formula & functional & remark & E_m(O_i) along [001] [eV] & E_m(O_i) along [1-30] [eV] \\
\hline
O diffusion along the Σ5 (310)[001] symmetric tilt grain boundary in bcc Ta & GGA-PBEsol & the same calculation in r2SCAN missed its lab check & 1.09 & 1.09 \\